DFT results

At the rVV10 level, rutile ZnF2 in P42/mnm (remark: without LO-TO splitting) shows a highest-frequency Γ mode without LO–TO splitting of 498 cm⁻¹. In the lab, it shows a highest zone-centre phonon of 522 cm⁻¹ (rutile, single crystal, B2g, Raman).